Compound  Symmetry  System  Method  Result
stibnite Sb2S3  Pnma  Pb on Sb's site, on the 4c site with 6 S neighbours at a mean 2.84 Å  r2SCAN+rVV10  Q_Bader(Pb), q = +1 1.11 e; Q_Bader(Pb), q = -1 1.06 e
orthorhombic Si2CN4  No. 41  Pb dopant on a C site (PbC)  r²SCAN  Q_Bader(Pb), q = +1 1.30 e; Q_Bader(Pb), q = 0 1.47 e; Q_Bader(Pb), q = -1 1.17 e; Q_Bader(Pb), q = -2 1.01 e; Q_Bader(Pb), q = -3 0.92 e